Compound  Space group  Theory  Remark  Result
Cs2CuAuC4  P4/mmm  LDA  -  C11 32.23 GPa; C12 27.16 GPa; C13 0.91 GPa; C33 382.4 GPa; C44 -0.19 GPa
NiPt2HfGe2  P-4m2, #115  MACE-MPA-0 (machine-learned potential)  -  C11 128.9 GPa; C12 119.7 GPa; C13 88.69 GPa; C33 183.2 GPa; C44 -39.58 GPa
Al4CuAg2  R-3m, #166  MACE-MPA-0 (machine-learned potential)  -  C11 92.25 GPa; C12 88.35 GPa; C13 58.05 GPa; C33 108.8 GPa; C44 2.13 GPa
VRb3Te4  I-43m, #217  LDA  -  C11 32.94 GPa; C12 7.54 GPa; C44 -3.79 GPa
GaMn2VO6  R3, #146  CHGNet 0.3.0 (machine-learned potential)  -  C11 189.2 GPa; C12 135.2 GPa; C13 73.15 GPa; C33 140.0 GPa; C44 22.16 GPa
GaPdRhTi  F-43m, #216  PET-OMat-S (machine-learned potential)  doubtful: the cell is unstable against strain in DFT  C11 135.6 GPa; C12 188.6 GPa; C44 65.72 GPa
potassium tribromide  R-3m, #166  LDA  -  C11 9.86 GPa; C12 11.41 GPa; C13 12.71 GPa; C33 29.67 GPa; C44 -0.12 GPa
Co2ReSi  Fm-3m, #225  SevenNet-0 (machine-learned potential)  -  C11 279.2 GPa; C12 336.0 GPa; C44 48.73 GPa